Within r²SCAN ΔSCF on r²SCAN+rVV10 geometries, a surface Ga atom (bonded to 3 O, and to N of the adsorbate; 1.1 Å below the adsorbate-free surface's top heavy atom) beside reacted SiH3(NiPr2) (split into C6H16NSi (on Ga and O) and H (on Zn)) on bare a-InGaZnO4 surface (adsorbate coverage of 0.86 per nm²) (remark: its lab check passed, but had no case like this; one small patch, and a learned potential made the glass; other products may be lower) is found to have a Ga 2p3/2 chemical shift referenced to the substrate's own Ga 2p3/2 line of 0.99 eV, an initial-state part of BE(Ga 2p3/2) − BE(substrate Ga 2p3/2) of 0.89 eV and a ΔBE_final(Ga 2p3/2) vs. substrate peak of 0.10 eV.